Simulation summary

Crystal & Case & Method & Remark & Result \\
\hline
C2H2* dissociation to CHC* + H* at the (321) surface of molybdenum & - & harmonic transition-state theory on rev-vdW-DF2 & this method missed its lab check on barriers & log10 of the forward rate coefficient in s⁻¹ at 200 °C 7.3; log10 of the forward rate coefficient in s⁻¹ at 300 °C 8.4; log10 of the forward rate coefficient in s⁻¹ at 400 °C 9.2; log10 of the reverse rate constant in s⁻¹ at 300 °C, per site at unit coverages 4.5; log10 of the reaction probability per incident gas molecule at 300 °C 0.0 \\
InGaZnO4 (amorphous) & Ga atom (with a share of the trapped electrons; neighbours O at 1.94, 1.94, 1.96 and 2.03 Å; nearest metal Ga at 2.49 Å; 2.66 Å from the defect) at an O vacancy holding one H (charge -1; as H on metal; the missing O was bonded to 2 Ga and 1 Zn; nearest metals Ga at 1.9 Å, Zn at 2.1 Å, Ga at 2.7 Å, Ga at 3.1 Å and Zn at 3.4 Å) & DFT-r2SCAN & a learned potential made the glass; it may ionize in a larger cell; metals trap two of the electrons, and in HSE06 such forms are almost never as stable as charge +1 & Δns in the atomic sphere relative to the same atom without the defect 0.08 \\
reaction Mo(N(CH3)2)4(NH3)* → Mo(HN(CH3)2)(N(CH3)2)3(NH2)* on Mo/N-terminated β-Mo2N(001) & - & harmonic transition-state theory on RPBE//rev-vdW-DF2 & only an estimate, as no saddle converged & log10 of the forward rate coefficient in s⁻¹ at 200 °C 8.4; log10 of the forward rate coefficient in s⁻¹ at 300 °C 9.0; log10 of the forward rate coefficient in s⁻¹ at 400 °C 9.4; log₁₀ of the backward rate constant kb (s⁻¹) at 300 °C 1.2 \\
one Pd atom on free-standing pristine monolayer h-BN, at 4% biaxial tension & at the transition state for passing through & r2SCAN+rVV10 & - & distance of the atom from the monolayer mid-plane 0.01 Å; net Bader charge of Pd -0.05 e; Hirshfeld moment on Pd 0.00 μB; total spin magnetic moment 0 μB; closest Pd–B distance 1.91 Å; closest Pd–N distance 1.99 Å \\